Calculated properties

According to HSE06 hybrid DFT, ScIn$_3$S$_6$ [R32] (R32 order with 38% unlike pairs) has a calculated electronic band gap of 2.29 eV.

According to HSE06 hybrid DFT, In$_4$Al$_3$P$_6$Sb [R3m] has a calculated electronic band gap of 1.17 eV.

At the DFT (PBEsol) level, NbAg$_3$Zn$_2$ [P4/mmm] (on the lattice of NbPd3Zn2) shows a calculated electronic band gap of 0.00 eV.

At the r²SCAN+rVV10 level, HfSnMnN [Cmcm] shows a calculated electronic band gap of 0.00 eV.

At the HSE06 hybrid DFT level, Hf$_3$Ti$_3$Ru$_4$Ir$_2$ [P4/mmm] shows a calculated electronic band gap of 0.00 eV.

At the HSE06 hybrid DFT level, PtWS$_4$ [R$\bar{3}$m] (on the lattice of PtWSe4) shows a calculated electronic band gap of 0.00 eV.

At the HSE06+D3 level, C$_{14}$H$_{18}$Ag$_2$Cl$_4$N$_2$ [C2/m] shows a calculated electronic band gap of 1.56 eV.

According to HISS, TiRhCoIn [I$\bar{4}$m2] has a calculated electronic band gap of 0.00 eV.